| Formula | System | Theory | Remark | VBM position with the wurtzite VBM as zero, anion-aligned [eV] | Conduction band minimum relative to that of the wurtzite phase, anion-aligned [eV] |
|---|---|---|---|---|---|
| Ca-Hf co-doped h-BN-like Al₀.₆₇Sc₀.₃₃N (4.17% Ca, 4.17% Hf of cation sites), constrained to be planar | zero external stress, random alloy modelled by one Al₂₈Sc₁₆Hf₂Ca₂N₄₈ SQS | HSE06 on r2SCAN+rVV10 geometries | not checked against measurements | 1.02 | -0.66 |
| sodium and indium co-doped ZnO, rocksalt phase, at 4.17% and 4.17% of the cation sites, respectively | zero external stress, random alloy modelled by one Zn₄₄Na₂In₂O₄₈ SQS | HSE06 on r2SCAN+rVV10 geometries | not checked against measurements | 0.01 | 0.28 |
| Zn-Mo co-doped h-BN-like GaN (25% Zn, 8.33% Mo of cation sites), constrained to be planar | zero external stress, random alloy modelled by one Ga₃₂Zn₁₂Mo₄N₄₈ SQS | HSE06 on r2SCAN+rVV10 geometries | not checked against measurements; an electronic state is unsure | -0.19 | -0.05 |